crystal, space group, system, functional, remark, result
InSe(0001) [P-6m2]/C(110) [Fd-3m] interface, -, -, r2SCAN+rVV10, -, work of separation 0.34 J m⁻²; interfacial dipole shift 0.03 eV
alpha-strontium metagermanate, -, hole transport, r2SCAN with spin–orbit coupling, -, maximum power factor divided by relaxation time at 600 K 12 ×10¹⁰ W/(m K² s); maximum power factor divided by relaxation time at 900 K 12 ×10¹⁰ W/(m K² s)
YMg5Au2, Immm, 197Au Mössbauer spectrum, r²SCAN, -, Au Mössbauer ΔEQ 1.54 mm/s; EFG Vzz (Au) 14.5 ×10²¹ V/m²; Au quadrupolar asymmetry parameter ηQ 0.08
MgSiAsP, Cc, Gd on Mg's site, r2SCAN with HSE06 band edges, 4f levels left out, donor level (1+/0) above Ev 1.82 eV; donor level (1+/0) below Ec 0.04 eV
V2CoPt8, "C2/m, No. 12", -, r²SCAN, -, mean atoms-in-molecules (AIM) basin volume for V 9.0 Å3; mean atoms-in-molecules (AIM) basin volume for Co 10.2 Å3; mean atoms-in-molecules (AIM) basin volume for Pt 16.6 Å3
o-phosphoric anhydride, -, calculated at 300 K, r²SCAN, -, lattice thermal conductivity κL 4.9 W m⁻¹ K⁻¹; isotopically pure κph 4.9 W m⁻¹ K⁻¹; lattice thermal conductivity at a crystallite size of 100 nm 4.0 W m⁻¹ K⁻¹; lattice thermal diffusivity (D_lat) 2.5 mm²/s; heat-capacity-weighted anharmonic linewidth-to-frequency ratio in percent 1.3
Sc11Ir4Al9, "Cmmm, No. 65", iridium-193 Mössbauer spectra, r²SCAN, -, Ir Mössbauer ΔEQ 5.06 mm/s; EFG Vzz (Ir) 28.7 ×10²¹ V/m²; Ir quadrupolar asymmetry parameter ηQ 0.97
Mn3Fe, "Cmcm, No. 63", -, r²SCAN, -, Curie–Weiss temperature -1780 K